DFT results

When the etch step (*Ge)3Ge• + BCl3(g) → (*Ge)3GeCl + BCl2(g) (the dangling bond taking Cl from BCl3) on hydrogen-terminated germanium (111) with one Ge-H bond per top-layer atom (A_cell = 1.25 nm²) is calculated with r2SCAN+rVV10 (remark: not checked against measurements; a state is metallic, and so sensitive to the k-mesh), the reactant adsorption energy (negative if bound) is -0.65 eV.